Simulation summary

Ba2F5 in Ibam, (110) facet, F-terminated, with Ba beneath by r2SCAN meta-GGA → sphere-integrated magnetisation of the outermost fluorine atoms 0.01 μB
Sr3Al3Ge2SbO14 in P321, O vacancy defect, site 2d at 1/3 2/3 0.82, in the growth that favours it most by r²SCAN with HSE06 band edges (remark: further charges may be stable) → E_form at the VBM (q = +2) -3.54 eV, E_form at the VBM (q = +1) -1.14 eV, E_form at the VBM (q = 0) 0.87 eV
L21 Co2FeAl, dilute-limit Ga incorporation by r2SCAN meta-GGA (remark: it replaces Al) → solution energy referenced to the solute chemical potential at saturation 0.00 eV, solute relaxation volume 0.3 Å³ per solute atom
Mg2CdZnSe4 in I-42m, Al at the Mg position by r²SCAN+rVV10 with HSE06 band edges → E(+1/0) - E_VBM 2.68 eV, E_CBM - E(+1/0) 0.04 eV
CuAu-type InGaAs2, Si at the Ga position complexed with Si at the In position, an ordered alloy by HSE06 hybrid DFT (remark: Si_Ga–Si_In(+2) can rearrange into a lower defect) → Eb (> 0 is attractive) for p-type limit, EF = Ev -0.31 eV, Eb (> 0 is attractive) for EF = Ev + Eg/2 -0.31 eV, Eb (> 0 is attractive) for n-type limit, EF = Ec -0.31 eV, Eb (> 0 is attractive) for neutral pair from neutral constituents -0.31 eV
pyrite-type ZnS2, neutral Zn vacancy defect, Zn-rich by r2SCAN meta-GGA → unrelaxed E_form 2.65 eV, change in net magnetisation 0.0 μB
corundum-type Mg4Ta2O9, neutral Mg vacancy defect, site 4d at 1/3 2/3 0.31, Mg-rich by r2SCAN meta-GGA → unrelaxed E_form 10.18 eV, change in net magnetisation 2 μB
orthorhombic CaGe2O5, (201) facet, O-terminated, with CaGe2O2 beneath, from the bulk band edges by HSE06 hybrid DFT → conduction band minimum below the vacuum level 3.47 eV
LaCoAl4 in Pmma, (101) facet, La-terminated, with Al beneath and, on the other side, Al-terminated, with La beneath by r2SCAN meta-GGA → mean E_surf 1.51 J m⁻², mean direction-averaged surface stress (tensile positive) 1.8 N/m
MgCd3Se4 in P-43m, In on Cd's site by DD-RSH-CAM → E(+1/0) - E_VBM 2.61 eV, E_CBM - E(+1/0) 0.03 eV
zincblende InP in F-43m, antisite P on the In sublattice complexed with Si at the In position by r2SCAN meta-GGA → lowest energy found at a separation of 5.91 Å relative to the nearest-neighbor pair (charge state +3) -0.34 eV
LaAs2 in Cc, H at an interstitial site, in the growth that favours it most by r²SCAN with HSE06 band edges → defect formation energy at mid-gap 1.21 eV
MnTaV2O8 in Cmmm, (100) facet, terminated by 2 O, with MnTaV2O4 beneath by r2SCAN meta-GGA → WF 6.23 eV
Sr2HfS4 in Pbam, (021) surface, ending in half a plane of S over half a plane of S and Sr, from the bulk band edges by HSE06 hybrid DFT → valence band maximum below the vacuum level 5.69 eV
MnOF2 in P21/c, (11-1) facet, F-terminated, with F and MnF beneath, from the bulk band edges by HSE06 hybrid DFT → conduction band minimum below the vacuum level 5.32 eV
GaAlN2 in I-42d, (101) surface, ending in half a plane of N over Ga, from the bulk band edges by r2SCAN meta-GGA → conduction band minimum below the vacuum level 3.53 eV
BaSi7P10 in P1, Mn on Si's site, site 1a at 0.41 0.3 0.74 by r²SCAN with HSE06 band edges (remark: further charges may be stable) → E(+2/-1) - E_VBM 0.42 eV, E_CBM - E(+2/-1) 0.96 eV, E(-1/-2) - E_VBM 1.30 eV, E_CBM - E(-1/-2) 0.08 eV
hexagonal La2O3 in P-3m1, Sr on La's site next to Y on La's site by PBE0 → Eb (> 0 is attractive) for Sr_La (q = 0) + Y_La (q = 0) ⇌ (Sr_La–Y_La) (q = 0) 0.17 eV, Eb (> 0 is attractive) for Sr_La (q = -1) + Y_La (q = 0) ⇌ (Sr_La–Y_La) (q = -1) 0.01 eV
Nb3TeI3Cl4 in P3m1 by r²SCAN+rVV10 → vacuum potential jump across the isolated layer 0.15 eV, monolayer thickness between outermost atomic centers 3.66 Å, relaxation strain of the exfoliated layer 0.2 %, repeat distance per layer in the bulk 6.60 Å, minimum interatomic separation between neighbouring layers 3.61 Å
MgZn4S5 in P3m1, self-localized hole by r2SCAN meta-GGA (remark: no self-trapped carrier was found) → stabilisation energy of the self-trapped state 0.00 eV
RuGa3 in P42/mnm, (111) facet, Ga-terminated, with 2 Ga beneath, from the bulk band edges by HSE06 hybrid DFT → conduction band minimum below the vacuum level 3.94 eV
Mg2InPN4 in Pmn21, N vacancy defect, site 4b at 0.21 0.82 0.1 by DD-RSH-CAM → E(+3/+2) - E_VBM 1.07 eV, E_CBM - E(+3/+2) 2.83 eV, E(+2/+1) - E_VBM 1.13 eV, E_CBM - E(+2/+1) 2.78 eV, E(+1/0) - E_VBM 2.95 eV, E_CBM - E(+1/0) 0.96 eV
CaSc2TiO6 in R3, antisite Sc on the Ti sublattice by r²SCAN with HSE06 band edges (remark: further charges may be stable) → E(0/-1) - E_VBM 0.97 eV, E_CBM - E(0/-1) 4.24 eV
2H-MoTe2 in P63/mmc, Re on Mo's site by r²SCAN+rVV10 with HSE06 band edges → photoluminescence linewidth at 300 K for recombination of a valence-band hole with the defect in charge state 0 0.25 eV